First-principles data

Compound, Space group, System, Method, Remark, Result
"dissociation of adsorbed TiCl4 into adsorbed TiCl3 and Cl on the H-covered, Al-terminated Al3Ti(110) surface (17.1 H nm⁻²)", -, 1.4 nm² cell, harmonic transition-state theory on r²SCAN+rVV10//rev-vdW-DF2, "the same calculation in rev-vdW-DF2 missed its lab check on clean surfaces' barriers; the search may have missed a lower arrangement of the layer; may be too fast, as any rise to the separated fragments isn't counted", "log10 of the reaction probability per collision from the gas (300 °C, if the layer doesn't block it) 0.0"
O interstitial in amorphous In-Ga-Zn-O (In:Ga:Zn = 2:3:1), -, "at a site where it rests at charge 0 as a peroxide ion, with O bonded to Ga at 1.97 Å, In at 2.33 Å, In at 2.57 Å, and O bonded to In at 2.28 Å, In at 2.43 Å, Fermi level at the conduction band minimum, against ½O2", HISS, "a learned potential made the glass; not checked against measurements, and a related check on crystals missed; one site in one model", formation energy (charge 0) 1.01 eV; formation energy (charge -2) -2.27 eV
otherwise saturated H/Si(001)-(2×1) surface, -, "reaction Sb(CH3)3(g) → Sb(CH3)2* + CH3* (dissociative adsorption) at the two atoms of one dimer (bare Si and bare Si), 2.36 nm² cell", r²SCAN+rVV10, "its k-points omit Γ, so the gap may be too wide", calculated gap of the thin slab with its surface states (before the step) 1.17 eV; calculated gap of the thin slab with its surface states (at the transition state) 1.35 eV; calculated gap of the thin slab with its surface states (with the products adsorbed) 1.96 eV
Al(111) (clean surface), -, "O atom (bonded to C; one of 2 alike) of intact adsorbed CoCp(CO)2, coverage 0.91 per nm²", PBEsol ΔSCF on r²SCAN+rVV10 geometries, "not checked against measurements; partly dissociated, with a bond stretched by over 18%", "core-level O 1s binding-energy shift (relative to O bonded to C in gaseous CoCp(CO)2, after adding the adsorbate-free surface's work function) -2.44 eV"
amorphous GaZnO_x (Ga/Zn = 1/2), -, "Zn atom (bonded to 4 O; 3.29 Å from the defect) at interstitial H (charge -1; as H on metal; nearest metals Zn at 1.6 Å, Zn at 2.0 Å, Zn at 2.7 Å, Zn at 2.9 Å and Zn at 3.0 Å)", r2SCAN meta-GGA, such values missed their lab check; a learned potential made the glass; usually not the lowest form at this charge; includes a lasting rearrangement of the glass, quadrupole coupling C_Q of ⁶⁷Zn 22.3 MHz; field-gradient asymmetry η 0.63
4-atom Fe nanocluster on a bare rutile TiO2(110) support, -, "lowest form found, unreacted with the surface", HSE06+D3(BJ)//r²SCAN+rVV10, the same calculation in r2SCAN+rVV10 missed its lab check; the program warned about an electronic state; depends on the slab's thickness, binding energy per atom against isolated adatoms (positive if bound) 0.29 eV; binding energy per atom against free atoms (positive if bound) 2.34 eV; energy to split into adsorbed clusters of 2 and 2 atoms -0.64 eV
Sb2Te3, -, "struck Sb lattice atom, tetradymite structure, bonded to 6 Te, 140-atom cell at 0 K, at r2SCAN+rVV10's lattice, kicked about 3° off [10-10], 42° from pointing at a bonded neighbour, on a line that passes 2.1 Å from the Te atom 2.4 Å ahead, one trajectory after a recoil of 9.95 eV", r²SCAN molecular dynamics, -, kinetic energy of the struck atom (at 860.38 fs) 0.02 eV
amorphous InZnO_x (In/Zn = 1/3), -, "O atom (bonded to 2 In and 2 Zn; 3.34 Å from the defect) at an O vacancy (charge +2; the missing O was bonded to 1 In and 3 Zn; nearest metals Zn at 2.1 Å, Zn at 2.1 Å, In at 2.5 Å, Zn at 2.8 Å and In at 3.3 Å)", r2SCAN meta-GGA, such values missed their lab check; a learned potential made the glass, quadrupole coupling C_Q of ¹⁷O 3.90 MHz; field-gradient asymmetry η 0.78
P-4m2 InAlP2 with 6.8×10²⁰ Zn atoms/cm³ occupying 6.25% of the Al positions, -, "ordered alloy, periodic array of neutral dopants, at the undoped r2SCAN lattice, no spin-orbit coupling", HSE06 on r²SCAN geometries, not checked against measurements, Fermi level below the valence band edge (undoped host with as many holes in jellium) 0.233 eV
Si at the Ga site near the GaN(0001) interface with Al2O3 on top, -, "6.1 Å into the GaN from interface 1, the Ga face, (0001), of GaN against Al2O3", HSE06 hybrid DFT, one site in one model; shallow levels aren't counted, stable charge across the gap of GaN 1 e
the reaction Al(C2H5)* → Al* + C2H5* on Al/Ru-terminated RuAl(110), -, -, harmonic transition-state theory on r²SCAN+rVV10//rev-vdW-DF2, the same calculation in rev-vdW-DF2 missed its lab check on barriers; the slab's lower magnetic state isn't used, "log10 of the forward rate constant in s⁻¹ (200 °C) 2.7; log10 of the forward rate constant in s⁻¹ (300 °C) 4.3; log10 of the forward rate constant in s⁻¹ (400 °C) 5.5; log10 of the backward rate constant in s⁻¹ (300 °C, per site at unit coverages) 5.8"
YAl3N4, Cm, "Be(Al), an ordered alloy, on the 2a site with 4 N neighbours at a mean 1.92 Å", r2SCAN meta-GGA, the spin is unsure, unpaired electrons (charge +2) 1; unpaired electrons (charge +1) 0.0; unpaired electrons (charge 0) 1; unpaired electrons (charge -1) 0.0
the aqueous cleavage of the Ge-O bond of Ge(OH)3-OGe(OH)3 (a cluster model of GeO2) by HF2⁻, -, "1 further explicit water, etchant at 1 mol/L, associative path", LC-ωPBE-D3(BJ)/SMD//B3LYP-D4, this method missed its lab check; the change with temperature is unreliable; with so few waters the barrier may be far off, "log10 of the Eyring rate per bond in s⁻¹ (80 °C, 1 mol/L of etchant) 7.1"
carbon-doped oxide (SiCOH) with one CH3 per Si (amorphous Si22C22O33H66 model), -, "reaction Si-CH3 + CH3OH → Si-OCH3 + CH4 of one molecule with one Si-CH3 bond, mean over 3 typical bonds", rev-vdW-DF2 on r²SCAN+rVV10 geometries, "barely checked against measurements; the glass is a bond-switching model; probably about 0.2 eV too low, to judge by coupled cluster on molecules", transition-state energy (relative to the free gas and the empty glass) 1.90 eV; activation barrier (from the molecule's lowest state beside the bond) 2.01 eV
h-BN, P63/mmc, "v(N)–Si(B), at the measured lattice, charge +1, spin 1/2, about C2 symmetry, nucleus: N with 3 B at 1.42 to 1.47 Å, 1.42 Å from the atom with the most spin, mean of 2 alike", PBEsol on HSE06 geometries, -, isotropic ¹⁴N hyperfine coupling a 1.91 MHz; axial ¹⁴N hyperfine coupling b (A∥ = a + 2b) 0.88 MHz; quadrupole coupling eQVzz/h of ¹⁴N -0.42 MHz; net spin on the atom (in its Voronoi cell) 0.007 electrons
β-Si3N4(0001) with 6.0 OH and 6.0 NH per nm², -, "band of the Si-O stretch of O bonded to Hf and Si (mixed with the Hf-O stretch of O bonded to Hf and Si; one mode per cell) at the reacting site after the step O-H* + HfCl4 → O-HfCl3* + HCl, 1.5 nm² cell", HSE06-D3(BJ), such values missed their lab check in r2SCAN+rVV10; the product may have lower forms, harmonic wavenumber 1029 cm-1
an extra Co atom in amorphous Ge2As3Se5, -, "charge -1, mean over cells' lowest sites", r2SCAN meta-GGA, this method missed its lab check; a learned potential made the glass; the guest binds to a flaw of the glass in some cells, distance from Co to its nearest atom 2.38 Å
freestanding (101)-oriented tetragonal ZrO2 (P42/nmc) thin film with a thickness of 6 cation layers, -, "indexed on a 3.6 × 3.6 × 5.2 Å cell, bare, doped with 1 La for Zr and 1 F for O per 45 Å² cell, dopants in the second cation layer", r²SCAN+rVV10, not checked against measurements, mean effective coordination number of La 7.9; mean bond length of La 2.448 Å; mean Bader charge of La 2.16 e; mean number of cations bound to F 3; mean bond length of F 2.290 Å; mean Bader charge of F -0.82 e
HfO2, -, "struck O lattice atom, monoclinic baddeleyite structure, axes a < b < c, β = 99°, bonded to 3 Hf, 192-atom cell at 0 K, kicked along [1 -0.98 0.34], 17° from pointing at a bonded neighbour, on a line that passes 0.6 Å from the Hf atom 2.0 Å ahead, one trajectory after a recoil of 42.8 eV", r²SCAN molecular dynamics, the pseudopotentials are a few % off in the closest collision, kinetic energy of the struck atom (at 2.48 fs) 36.86 eV; kinetic energy of the struck atom (at 4 fs) 21.33 eV; kinetic energy of the struck atom (at 5.71 fs) 8.41 eV; kinetic energy of the struck atom (at 8.58 fs) 26.64 eV; kinetic energy of the struck atom (at 12.23 fs) 27.89 eV; kinetic energy of the struck atom (at 18.44 fs) 22.67 eV
"H2O2-mediated Sc-N cleavage of cluster ScCl2(H2O)-NHSc(OH)2(H2O) (modelling ScN) in aqueous solution, O-O bond kept", -, "3 further explicit waters, etchant at 1 mol/L, a path on which the metal first binds the new group", ωB97M-V/SMD//B3LYP-D4, "this method missed its lab check; rough, as its top isn't a saddle; the metal has fewer neighbors than in many solids, so may react far more easily than its film; the metal may hold too few waters; ωB97M-V's barriers on metals are below measured ones; forms with a further bridge, which can be much lower, were left out", gas-phase electronic part of the Gibbs energy barrier at 25 °C 189.0 kJ/mol; continuum solvation part of the Gibbs energy barrier at 25 °C -112.0 kJ/mol; zero-point part of the Gibbs energy barrier at 25 °C -11.6 kJ/mol; thermal enthalpy part of the Gibbs energy barrier at 25 °C 1.2 kJ/mol; entropic (-TΔS) part of the Gibbs energy barrier at 25 °C -6.1 kJ/mol
Cu, Fm-3m, "ordered alloy with Ga substituting for 1 of 16 Cu atoms, neutral Cu15Ga cell of symmetry Im-3m", r2SCAN meta-GGA, -, mean lattice constant a (of the host's cell) 3.592 Å
In, I4/mmm, "body-centred tetragonal structure, in shear on (011) along [11-1], other stresses relaxed", r2SCAN meta-GGA, "in r2SCAN the structure is unstable, or nearly so, even before it's strained", volume change (at 4.8% shear strain) 0.0 %
amorphous In-Ga-Zn-O (In:Ga:Zn = 4:2:3), -, "O atom (bonded to 1 In and 3 Zn; 3.74 Å from the defect) at an O vacancy with one H 3.7 Å away (charge -1; as H on metal; the missing O was bonded to 1 In, 1 Ga and 2 Zn; the metals nearest to the vacant site are Zn at 1.6 Å, In at 2.0 Å, In at 2.2 Å, Zn at 2.3 Å and Ga at 3.0 Å)", r2SCAN meta-GGA, "such values missed their lab check; a learned potential made the glass; it may ionize in a larger cell; metals trap two of the electrons, and in HSE06 such forms are almost never as stable as charge +1", quadrupole coupling C_Q of ¹⁷O -3.32 MHz; field-gradient asymmetry η 0.57
SiHI2 adsorbed on Ni-terminated δ-Ni2Si(100) (axes b < a < c) precovered with 5.7 I per nm², -, 1.05 nm² cell, rev-vdW-DF2, -, shortest bond from adsorbate I to surface Ni 2.57 Å; shortest bond from adsorbate Si to surface Ni 2.27 Å; longest I-Si bond length within the adsorbate 2.68 Å; Si-H bond length within the adsorbate 1.49 Å